{"compound": "U3N5", "space_group": "Fdd2", "method": "r2SCAN", "E_f [eV per atom]": -1.64}
{"compound": "copper molybdenum oxide (CuMoO3)", "space_group": "P-1", "method": "r2SCAN", "E_f [eV per atom]": -1.57}
{"compound": "Mn-Rh-Pt compound Mn4Rh3Pt", "space_group": "R-3m", "method": "r2SCAN", "E_f [eV per atom]": -0.52}
{"compound": "Sc3AsSe6", "space_group": "P1", "method": "r²SCAN+rVV10", "E_f [eV per atom]": -1.48}
{"compound": "tin technetium oxide (Sn2TcO6)", "space_group": "Pbcn", "method": "r2SCAN", "E_f [eV per atom]": -1.76}
{"compound": "Sc3Ni5Cu7Cd3", "space_group": "P63mc", "method": "r²SCAN+rVV10", "E_f [eV per atom]": -0.28}
{"compound": "Fe4GeSi3", "space_group": "R3", "method": "r2SCAN", "E_f [eV per atom]": -0.16}
{"compound": "magnesium tantalum oxide (MgTaO)", "space_group": "P4/nmm", "method": "r2SCAN", "E_f [eV per atom]": -1.89}
{"compound": "CoBiGeO5", "space_group": "C2/c", "method": "r²SCAN+U+rVV10", "E_f [eV per atom]": -1.50}
{"compound": "BaLa2Ga2As4", "space_group": "P21/c", "method": "r2SCAN", "E_f [eV per atom]": -1.23}
{"compound": "Tl2O3", "space_group": "C2/m", "method": "r2SCAN", "E_f [eV per atom]": -0.40, "experimental value": "Tl2O3 (Ia-3): formation enthalpy = -394.6 kJ/mol (298.15 K)"}
{"compound": "InNbRuS5", "space_group": "P1", "method": "r²SCAN+rVV10", "E_f [eV per atom]": -0.84}